Within r²SCAN+rVV10 with HSE06 band edges, antimonselite (Sb2Se3) is found to have a p-type doping limit above the VBM of 0.09 eV and an n-type Fermi-level limit below the conduction band edge of 0.33 eV. Within r²SCAN with HSE06 band edges, CdGaON (space group Pca21, no. 29) is found to have a p-type doping limit above the VBM of 1.79 eV and an n-type Fermi-level limit below the conduction band edge of -1.24 eV. Within r²SCAN with HSE06 band edges, Ag2(NO3)Br (space group Pnma, no. 62) (remark: only lower bounds; By its imaginary polar vibration the perfect crystal would distort at 0 K, and these numbers are for the undistorted form) is found to have a p-type doping limit above the VBM of 0.30 eV and an n-type Fermi-level limit below the conduction band edge of 1.74 eV. cadmium beryllium telluride (Cd3BeTe4) (space group P-43m, no. 215) was studied in r²SCAN+rVV10 with HSE06 band edges, where its p-type doping limit above the VBM equals -0.40 eV and its n-type Fermi-level limit below the conduction band edge equals 0.37 eV. 4H-AlN (space group P63mc, no. 186) was studied in r²SCAN with HSE06 band edges, where its p-type doping limit above the VBM equals 0.35 eV and its n-type Fermi-level limit below the conduction band edge equals -0.72 eV. Mg2SnGeP4 (space group I-4, no. 82) was studied in r²SCAN with HSE06 band edges, where its p-type doping limit above the VBM equals 0.64 eV and its n-type Fermi-level limit below the conduction band edge equals 0.38 eV. AgPS (space group Pnma) was studied in r²SCAN with HSE06 band edges, where its p-type doping limit above the VBM equals -0.71 eV and its n-type Fermi-level limit below the conduction band edge equals 0.07 eV. Within r²SCAN with HSE06 band edges, ruthenium aluminum silicide (Ru3Al2Si3) (space group P-1, no. 2) is found to have a p-type doping limit above the VBM of -0.28 eV and an n-type Fermi-level limit below the conduction band edge of 0.21 eV. Within r²SCAN with HSE06 band edges, scandium indium oxide (Sc2In4O9) (space group P-3c1, no. 165) is found to have a p-type doping limit above the VBM of 0.84 eV and an n-type Fermi-level limit below the conduction band edge of -0.52 eV. Within r²SCAN with HSE06 band edges, barium strontium oxide (Ba3Sr4O7) (space group Immm, no. 71) (remark: only lower bounds) is found to have a p-type doping limit above the VBM of 0.25 eV and an n-type Fermi-level limit below the conduction band edge of -0.01 eV. Within r²SCAN with HSE06 band edges, thortveitite-type Lu2Si2O7 is found to have a p-type doping limit above the VBM of 1.46 eV and an n-type Fermi-level limit below the conduction band edge of 0.75 eV. Within r²SCAN+rVV10 with HSE06 band edges, C17H17ClN2O3 (space group P-1, no. 2) is found to have a p-type doping limit above the VBM of 0.93 eV. Within r²SCAN with HSE06 band edges, silver mercury gallium sulfide (AgHg2GaS4) (space group I-42m, no. 121) is found to have a p-type doping limit above the VBM of 0.52 eV and an n-type Fermi-level limit below the conduction band edge of -0.18 eV. rock-salt MgS (space group Fm-3m) was studied in r²SCAN with HSE06 band edges, where its p-type doping limit above the VBM equals -0.02 eV and its n-type Fermi-level limit below the conduction band edge equals 0.07 eV. Bi2O2(SO4) (space group C2/c, no. 15) was studied in r²SCAN with HSE06 band edges, where its p-type doping limit above the VBM equals 1.07 eV. Within r²SCAN+rVV10 with HSE06 band edges, PbSnTe2 (space group R3m) is found to have a p-type doping limit above the VBM of -0.76 eV and an n-type Fermi-level limit below the conduction band edge of 0.22 eV. Within r²SCAN with HSE06 band edges, Mg2Ge3O8 (space group C2/m, no. 12) is found to have a p-type doping limit above the VBM of 1.76 eV and an n-type Fermi-level limit below the conduction band edge of 0.77 eV. Cu2CdSiS4 (space group Pmn21) was studied in r²SCAN with HSE06 band edges, where its p-type doping limit above the VBM equals 0.11 eV and its n-type Fermi-level limit below the conduction band edge equals 0.96 eV. Within r²SCAN with HSE06 band edges, NdCuS2 (space group P21/c) is found to have a p-type doping limit above the VBM of -0.15 eV and an n-type Fermi-level limit below the conduction band edge of 0.91 eV. 2H-SnS2 (space group P-3m1) was studied in r²SCAN+rVV10 with HSE06 band edges, where its p-type doping limit above the VBM equals 0.57 eV and its n-type Fermi-level limit below the conduction band edge equals -0.64 eV. Within r²SCAN with HSE06 band edges, yttrium scandium oxide (Y3ScO6) (space group Cmc21, no. 36) (remark: only lower bounds) is found to have a p-type doping limit above the VBM of 0.95 eV and an n-type Fermi-level limit below the conduction band edge of -0.09 eV. CdPtGeO5 (space group C2/c, no. 15) was studied in r²SCAN with HSE06 band edges, where its p-type doping limit above the VBM equals -1.34 eV and its n-type Fermi-level limit below the conduction band edge equals 0.84 eV. Within r²SCAN with HSE06 band edges, strontium zinc arsenide (Sr2Zn2As3) (space group C2/m, no. 12) is found to have a p-type doping limit above the VBM of -0.65 eV and an n-type Fermi-level limit below the conduction band edge of 0.08 eV. Within r²SCAN with HSE06 band edges, bridgmanite (MgSiO3) is found to have a p-type doping limit above the VBM of 1.27 eV and an n-type Fermi-level limit below the conduction band edge of 2.98 eV. hafnium sulfide (HfS3) (space group Cmcm, no. 63) was studied in r²SCAN+rVV10 with HSE06 band edges, where its p-type doping limit above the VBM equals -0.48 eV and its n-type Fermi-level limit below the conduction band edge equals -0.04 eV. LiTa3O8 (space group C2/c) was studied in r²SCAN with HSE06 band edges (remark: only lower bounds), where its p-type doping limit above the VBM equals 2.14 eV and its n-type Fermi-level limit below the conduction band edge equals 0.01 eV. AgAlSiSe4 (space group I-4, no. 82) was studied in r²SCAN+rVV10 with HSE06 band edges, where its p-type doping limit above the VBM equals 0.24 eV and its n-type Fermi-level limit below the conduction band edge equals 1.38 eV. Ba(NO3)Cl (space group Pnma, no. 62) was studied in r²SCAN with HSE06 band edges (remark: only lower bounds), where its p-type doping limit above the VBM equals 2.37 eV. Within r²SCAN with HSE06 band edges, YBS3O12 (space group C2/c) (remark: only lower bounds) is found to have a p-type doping limit above the VBM of 0.82 eV and an n-type Fermi-level limit below the conduction band edge of 2.97 eV. Within r²SCAN with HSE06 band edges, La(CN2)Cl (space group P21/m, no. 11) is found to have a p-type doping limit above the VBM of 2.03 eV and an n-type Fermi-level limit below the conduction band edge of 0.51 eV. Within r²SCAN with HSE06 band edges, RbBe2P3O10 (space group C2/c, no. 15) (remark: only lower bounds) is found to have a p-type doping limit above the VBM of 0.50 eV. hexagonal La2O3 (space group P-3m1) was studied in r²SCAN with HSE06 band edges, where its p-type doping limit above the VBM equals 1.20 eV.